r2SCAN meta-GGA run on alpha-Al₂O₃ in R3̄c, (Zn_Al–Zr_Al) defect complex, charge 0 finished: mean Bader charge on 3 O atoms at 1.6 Å from the defect centre = -1.53 e, mean Bader charge on 3 O atoms at 2.7 Å from the defect centre = -1.58 e, Bader charge on a single Al atom at 2.8 Å from the defect centre = 2.52 e, mean Bader charge on 2 Al atoms at 2.9 Å from the defect centre = 2.52 e, mean Bader charge on 3 O atoms at 3.0 Å from the defect centre = -1.58 e, mean Bader charge on 2 Al atoms at 3.0 Å from the defect centre = 2.52 e
RPBE//rev-vdW-DF2 run on CH₂CHCH(CH₂)O/Rh(100) (remark: the same calculation in rev-vdW-DF2 missed its lab check) finished: formation energy E_f with respect to gaseous CH₄, H₂O and H₂ = 5.13 eV